{"compound": "rhombohedral Ba₅OS₄", "space_group": "R-3m", "method": "hybrid DFT (HSE06)", "calculated energy band gap [eV]": 3.09}
{"compound": "rhombohedral Na₂Ca₃I₈", "space_group": "R-3m", "method": "G0W0 with spin-orbit coupling", "calculated energy band gap [eV]": 5.83}
{"compound": "CdTl8", "space_group": "I4/mmm", "method": "DFT (r2SCAN)", "calculated energy band gap [eV]": 0.00}
{"compound": "rhombohedral ordered ZnTe₀.₅Se₀.₅", "space_group": "R3m", "method": "hybrid DFT (HSE06)", "calculated energy band gap [eV]": 1.55, "measured": "ZnTe0.5Se0.5 (alloy, F-43m): band gap = 2.12 eV"}
{"compound": "Ge(TeO3)2", "space_group": "P21/c", "method": "hybrid DFT (HSE06)", "calculated energy band gap [eV]": 5.50}
{"compound": "monoclinic Cd₂ZnTe₂Se", "space_group": "Cm", "method": "hybrid DFT (HSE06)", "calculated energy band gap [eV]": 1.55}
{"compound": "α-beryllium sulphate", "method": "DFT (r2SCAN)", "calculated energy band gap [eV]": 7.90}
{"compound": "tetragonal TiGeO₄", "space_group": "I4₁md", "method": "hybrid DFT (HSE06)", "calculated energy band gap [eV]": 3.16}